An Al atom (bonded to 2 C and Cl, and to O of the surface) of intact adsorbed AlMe2Cl on bare a-Al2O3 (coverage 0.90 per nm²) was studied in HSE06 ΔSCF on r2SCAN+rVV10 geometries (remark: its lab check passed, but had no case like this; one small patch, and a learned potential made the glass; its calibration, in a metal, may not carry over; at best metastable, as a reacted form is lower), where its Al 2p3/2 core-electron binding energy (CEBE) from the adsorbate-free substrate's vacuum level on a scale anchored to one measured line equals 79.11 eV.